DFT results

## CuInGeS4 (space group No. 82)
r2SCAN+rVV10 results
bulk modulus: 46 GPa

## diindium selenide (In2Se) (space group No. 164)
r2SCAN+rVV10 results
bulk modulus: 36 GPa

## Hg5Pb (space group No. 59)
DFT (PBEsol) results
bulk modulus: 45 GPa

## marcasite-type nickel diselenide (space group No. 58)
DFT (r2SCAN) results
bulk modulus: 78 GPa

## Li3V(PO4)2 (space group No. 12)
r2SCAN+U results
bulk modulus: 102 GPa

## filled β-Mn-type Mo3Pt2N
DFT (r2SCAN) results
bulk modulus: 318 GPa

## MgFeGaO4 (space group P4122)
DFT (r2SCAN) results
bulk modulus: 190 GPa

## TlYSe2 (space group No. 166)
r2SCAN+rVV10 results
bulk modulus: 46 GPa

## MgBeSn2P4 (space group No. 82)
r2SCAN+rVV10 results
bulk modulus: 72 GPa

## SrTa4O6 (space group No. 123)
DFT (r2SCAN) results
bulk modulus: 222 GPa

## Mn3Fe2 (space group No. 166)
DFT (r2SCAN) results
bulk modulus: 100 GPa

## ordered MgTe0.5S0.5 (space group No. 160)
r2SCAN+rVV10 results
bulk modulus: 46 GPa

## VSiO3 (space group C2/c)
r2SCAN+U results
bulk modulus: 148 GPa

## Zr3Ni4Ge4 (space group No. 71)
DFT (r2SCAN) results
bulk modulus: 167 GPa

## Zr2CO (space group R-3m)
DFT (r2SCAN) results
bulk modulus: 209 GPa

## PrAgSb2 (space group No. 129)
DFT (r2SCAN) results
bulk modulus: 68 GPa

## stannite Cu2HgSnSe4 (space group I-42m)
DFT (r2SCAN) results
bulk modulus: 60 GPa

## ordered BeSnAs1.5P0.5 (space group No. 5)
r2SCAN+rVV10 results
bulk modulus: 73 GPa

## Sc2ZnN (space group P63/mmc)
DFT (PBEsol) results
bulk modulus: 103 GPa

## Zr3Al3C (space group No. 227)
DFT (r2SCAN) results
bulk modulus: 135 GPa

## LaPdSiH (space group P4/nmm)
DFT (r2SCAN) results
bulk modulus: 81 GPa

## HfGeSe3 (space group No. 62)
r2SCAN+rVV10 results
bulk modulus: 26 GPa

## Ta3Se2S4 (space group No. 12)
r2SCAN+rVV10 results
bulk modulus: 46 GPa

## AuAsSe (space group Pca21)
r2SCAN+D4 results
bulk modulus: 41 GPa